Within r²SCAN, C on S's site next to a vacancy of W in 2H-WS2 (P63/mmc) (2H polytype, at the measured lattice, charge 0, C1 symmetry, local vibrational mode: the 2nd highest of 6, mainly a stretch of S-C) is found to have a harmonic wavenumber of 767 cm-1, a harmonic wavenumber (¹³C in place of ¹²C at the defect's C) of 742 cm-1 and a harmonic wavenumber (³⁴S in place of ³²S at an S 1.79 Å from the defect's C) of 764 cm-1.